DFT results

- Ti₄TaV₃Mn₂ (Amm2, no. 38), +3% uniaxial strain along [100]: BEEF-vdW density of states within about 0.2 eV of the Fermi energy 1.558 states/eV per atom, total energy per atom referenced to zero strain 6.162 meV/atom, applied uniaxial stress (σ > 0 for tension) 4.413 GPa
- HfTaN (P3m1, no. 156): TM density of states within about 0.2 eV of the Fermi energy 0.222 states/eV per atom, average band velocity magnitude at EF 4.659 10⁵ m/s, free-carrier plasma energy averaged over all directions 3.362 eV, basal-plane Drude plasma energy ħω_p 3.079 eV, ωp ∥ c 3.865 eV, mean ρ0 × λ over crystal directions 24.84 10⁻¹⁶ Ω m²
- Nb₃Mo₂Pd (P4/mmm, no. 123): WC density of states within about 0.2 eV of the Fermi energy 0.912 states/eV per atom
- BaMgCu (P4/nmm, no. 129): v2-sregTM density of states within about 0.2 eV of the Fermi energy 0.787 states/eV per atom
- V₂CO (I4₁/amd, no. 141): PBEsol density of states within about 0.2 eV of the Fermi energy 0.825 states/eV per atom
- La2Ir3Ga (R-3m): SCAN+rVV10 density of states within about 0.2 eV of the Fermi energy 0.478 states/eV per atom
- GeTe (Cmc2₁, no. 36), on the lattice of SiTe: r²SCAN+rVV10 density of states within about 0.2 eV of the Fermi energy 0.174 states/eV per atom, average band velocity magnitude at EF 3.312 10⁵ m/s
- B₅N₄Sb (Imm2, no. 44): GFN1-xTB (tight binding) density of states within about 0.2 eV of the Fermi energy 0.095 states/eV per atom
- MgZr₂Au₃ (P4/mmm, no. 123), on the lattice of MgTi2Au3: r²SCAN+rVV10 density of states within about 0.2 eV of the Fermi energy 0.636 states/eV per atom
- Sc3S4 (I4/mmm), -0.8% biaxial strain in the (100) plane: r²SCAN+D3(BJ) density of states within about 0.2 eV of the Fermi energy 0.262 states/eV per atom, total energy per atom referenced to zero strain 1.837 meV/atom, average in-plane stress (σxx + σyy)/2 (tensile > 0) -1.974 GPa
- ZrHfRu2 (P4/mmm), on the lattice of ZrTaRu2: PBEsol density of states within about 0.2 eV of the Fermi energy 0.344 states/eV per atom, average band velocity magnitude at EF 5.220 10⁵ m/s, free-carrier plasma energy averaged over all directions 4.916 eV, basal-plane Drude plasma energy ħω_p 5.074 eV, ωp ∥ c 4.582 eV, mean ρ0 × λ over crystal directions 14.95 10⁻¹⁶ Ω m²
- BaFeRhP2 (I-4m2), +1% uniaxial strain along [001], other dimensions held: BLYP density of states within about 0.2 eV of the Fermi energy 0.437 states/eV per atom